First-principles data

amorphous HfO2 with 6.7 OH groups/nm², C atom (in C7H12HfNO; bonded to H, 2 C and Hf; one of 5 alike) of the adsorbed product of the step O-Hf(C5H5)(NMe2)2* + H2O → O-Hf(C5H5)(NMe2)(OH)* + HNMe2 (earlier: HfCp(NMe2)3 binds at O-H and loses NMe2 as HNMe2), adsorbate coverage of 0.84 per nm²; PBEsol ΔSCF on r2SCAN+rVV10 geometries (remark: its lab check passed, but had no case like this; one small patch, and a learned potential made the glass; the product may have lower forms); C 1s BE (vs. E_vac of the adsorbate-free surface, one-point calibration to experiment): 289.30 eV
OSiMe3- and OH-terminated amorphous SiO2 (2.1 and 2.1 per nm², respectively), C atom (in C5H8O2; bonded to H and 2 C) of reacted acetylacetone (enol) (turned into C6H11O2 (with CH3 from the slab, on Si)), adsorbate coverage of 0.69 per nm²; HSE06 ΔSCF on r2SCAN+rVV10 geometries (remark: its lab check passed, but had no case like this; one small patch, and a learned potential made the glass; the surface is metastable, as it has a lower form; other products may be lower); C 1s BE (vs. E_vac of the adsorbate-free surface, one-point calibration to experiment): 288.79 eV